Simulation summary

tetragonal Pb4CdS5 (I4/mmm, #139), +1% uniaxial strain along [100]; PBEsol; cell volume per atom 24.8 Å^3/atom
Bi2OS2 (P4/nmm); HSE06+D3; cell volume per atom 21.6 Å^3/atom
tetragonal NiCuO2 (I4122, #98); HSE06; cell volume per atom 10.3 Å^3/atom
orthorhombic NiScO3 (Pnma, #62), spins alternating (110) planes; PBEsol; cell volume per atom 9.3 Å^3/atom